Computed values

At the DFT (PBEsol) level, rhombohedral NbPd<sub>2</sub>Au (R-3m, no. 166) shows a volume of 15.9 Å³/atom.